Calculated properties

r2SCAN shifted to the HSE06 gap run on tetragonal HfNbO4 (space group #109) finished: calculated absorption onset energy minus bandgap = 0.19 eV, direct absorption onset at α = 10 μm⁻¹ = 3.01 eV, direct absorption coefficient at 589 nm = 2.3 per μm, ideal solar cell efficiency for a 0.5 μm thick absorber with direct absorption only = 24.6 %
r2SCAN+rVV10 shifted to the HSE06 gap run on orthorhombic KGdCdTe3 (space group #63) finished: calculated absorption onset energy minus bandgap = 0.27 eV, direct absorption onset at α = 10 μm⁻¹ = 2.86 eV, direct absorption coefficient at 589 nm = 0.00 per μm, ideal solar cell efficiency for a 0.5 μm thick absorber with direct absorption only = 12.2 %